Within r²SCAN, Te-doped Ge (Fd-3m, 6.8×10²⁰ cm⁻³, 1.56 at.% substitutional Te) (periodic charge-neutral doping, pristine r2SCAN lattice constants, SOC not included, using the L-valley conduction band edge) (remark: not checked against measurements) is found to have a free electrons per dopant of 2. Ti-doped InGaZnO4 (R3m, 25% of Zn sites substituted, 3.1×10²¹ cm⁻³) (crystalline, Ga and Zn in distinct layers, ordered neutral dopants, lattice constants fixed at pristine r2SCAN values, SOC neglected) was studied in LAK on r2SCAN geometries (remark: not checked against measurements; one dopant per cell can't show mixed charge states; dopant states pin the Fermi level, so the carrier count is an estimate), where its free electrons per dopant equals 0.80.